| compound | method | result |
|---|---|---|
| cubic TiW(110) [bcc (110)] on cubic boron phosphide (110) | r²SCAN+rVV10 | minimum interfacial distance 2.25 Å; dipole-induced potential shift at the interface -0.446 eV |
| tetragonal tin(100) on tetragonal germanium dioxide (110) | r²SCAN+rVV10 | minimum interfacial distance 2.15 Å; dipole-induced potential shift at the interface -2.01 eV |
| cubic titanium nitride (100) on cubic potassium zinc fluoride (100) | r²SCAN+rVV10 | minimum interfacial distance 2.07 Å; dipole-induced potential shift at the interface -0.0114 eV |
| hexagonal dihafnium sulfide (0001) on rhombohedral NaInSe₂(101̄4) | r²SCAN+rVV10 | minimum interfacial distance 2.62 Å; dipole-induced potential shift at the interface 0.906 eV |
| P42/mnm FeF2(110) on Pn-3m SiC2N4(100) | r²SCAN+rVV10 | minimum interfacial distance 1.63 Å; dipole-induced potential shift at the interface -1.18 eV |
| CsCl-type NdZn(110) on trigonal GST(0001) | r²SCAN+rVV10 | minimum interfacial distance 2.70 Å; dipole-induced potential shift at the interface -1.01 eV |
| cubic Co₂MnSi(211) on rhombohedral KLaTe₂(0001) | r²SCAN+rVV10 | minimum interfacial distance 2.82 Å; dipole-induced potential shift at the interface 3.04 eV |
| trigonal tantalum hemicarbide (101̄0) on α-BiNbO₄(110) | r²SCAN+rVV10 | minimum interfacial distance 1.92 Å; dipole-induced potential shift at the interface -1.05 eV |
| orthorhombic SrSn(010) on tetragonal scandium phosphate (110) | r²SCAN+rVV10 | minimum interfacial distance 2.43 Å; dipole-induced potential shift at the interface -1.43 eV |
| hexagonal zirconium diboride (101̄1) on hexagonal BaAgP(0001) | r²SCAN+rVV10 | minimum interfacial distance 2.92 Å; dipole-induced potential shift at the interface 2.31 eV |
| P63/mmc Re(10-10) on Fm-3m PbSe(100) | r²SCAN+rVV10 | minimum interfacial distance 2.47 Å; dipole-induced potential shift at the interface 0.642 eV |
| L12 VRh₃(100) on orthorhombic Y₃TaO₇(010) | r²SCAN+rVV10 | minimum interfacial distance 1.72 Å; dipole-induced potential shift at the interface 0.757 eV |
| fcc palladium(111) on fergusonite praseodymium niobate (010) | r²SCAN+rVV10 | minimum interfacial distance 2.13 Å; dipole-induced potential shift at the interface 1.03 eV |
| δ-NbN(100) on cubic cesium bromide (100) | r²SCAN+rVV10 | minimum interfacial distance 2.83 Å; dipole-induced potential shift at the interface -0.0325 eV |
| Fm-3m Al(111) on Fm-3m YB12(111), fit 4 | r²SCAN+rVV10 | minimum interfacial distance 2.17 Å |
| cubic calcium(111) on hexagonal CaIn₂P₂(0001) | r²SCAN+rVV10 | minimum interfacial distance 3.25 Å; dipole-induced potential shift at the interface -1.26 eV |